cubic CdSe(110)/cubic AlSb(110) by HSE06 (remark: this method missed its lab check) → conduction offset (film less substrate) -1.40 eV
tetragonal CuGaSe2(110)/cubic ZnS(110) by HSE06 (remark: this method missed its lab check) → conduction offset (film less substrate) -0.70 eV
cubic ZnTe(110)/cubic AlSb(110) by r²SCAN+rVV10 (remark: this method missed its lab check) → conduction offset (film less substrate) -0.02 eV
cubic InP(110)/tetragonal CuGaTe2(110) by HSE06 (remark: this method missed its lab check) → conduction offset (film less substrate) -0.56 eV
tetragonal CuInS2(110)/cubic GaP(110) by HSE06 (remark: this method missed its lab check) → conduction offset (film less substrate) -1.06 eV
cubic GaP(100)/cubic ZnS(100), coincidence cell 2 by HSE06 (remark: this method missed its lab check) → conduction offset (film less substrate) -0.48 eV
tetragonal CuAlS2(110)/tetragonal CuGaS2(110) by r²SCAN+rVV10 (remark: this method missed its lab check) → conduction offset (film less substrate) 0.76 eV
F-43m InAs(110) on I-42d CuInTe2(110) by HSE06 (remark: this method missed its lab check) → conduction offset (film less substrate) -0.86 eV
tetragonal CuInSe2(110)/tetragonal CuAlTe2(110) by HSE06 (remark: this method missed its lab check) → conduction offset (film less substrate) -1.66 eV
cubic Si(110)/cubic Ge(110), coincidence cell 3 by r²SCAN+rVV10 with HSE06 band edges (remark: this method missed its lab check) → conduction offset (film less substrate) -0.52 eV; vs experiment: the interface of Si with Ge: conduction band offset 0.26 eV (in size, capacitance-voltage)
F-43m AlSb(110) on I-42d CuInTe2(110) by r²SCAN+rVV10 with HSE06 band edges (remark: this method missed its lab check) → conduction offset (film less substrate) 0.67 eV
cubic GaN(110)/cubic BP(110) by r²SCAN+rVV10 with HSE06 band edges (remark: this method missed its lab check) → conduction offset (film less substrate) -0.92 eV
Pnma LaAsTe(001) on P-4m2 AlInAs2(001) [zincblende (100)] by r²SCAN+rVV10 with HSE06 band edges → conduction offset (film less substrate) -1.10 eV
tetragonal CuGaSe2(110)/cubic Ge(110) by r²SCAN+rVV10 with dielectric-dependent hybrid r²SCAN band edges (remark: this method missed its lab check) → conduction offset (film less substrate) -0.05 eV
F-43m ZnSe(110) on F-43m InP(110) by r²SCAN+rVV10 with HSE06 band edges (remark: this method missed its lab check) → conduction offset (film less substrate) 0.52 eV
tetragonal CuInSe2(110)/cubic AlAs(110) by HSE06 (remark: this method missed its lab check) → conduction offset (film less substrate) -1.06 eV